| formula | system | theory | remark | Arrhenius activation energy of the reaction from the adsorbed state (250 °C) [eV] | log10 of the rate constant of the reaction from the adsorbed state in s⁻¹ (250 °C) | log10 of the reverse rate constant in s⁻¹ (250 °C) | log10 of the reaction probability per collision (250 °C) |
|---|---|---|---|---|---|---|---|
| amorphous SiO2 with 4.1 OH per 100 Å² of surface | reaction O-H* + Ru(EtCp)2 → O-Ru(EtCp)* + EtCpH (Ru(EtCp)2 = bis(ethylcyclopentadienyl)ruthenium) at a full inhibitor layer of butyl(dimethylamino)dimethylsilane (bound by SiMe2(nBu)(NMe2) + H* → SiC6H15* + C2H7N; 2.1 per nm²), in-plane cell area 1.45 nm², pressure of the gas 10 Pa | transition-state theory on ωB97M-V//r²SCAN+rVV10 | not checked against measurements; an unconfirmed saddle; one patch of a glass that a learned potential made; the slab has a lower form; with estimated vibrations | 2.81 | -16.0 | 8.2 | -27.0 |